Bi2Sb2STe5 (P2/m, No. 10), biaxially strained by +0.5% in the (001) plane
functional: rev-vdW-DF2
volume: 32.7 Å³/atom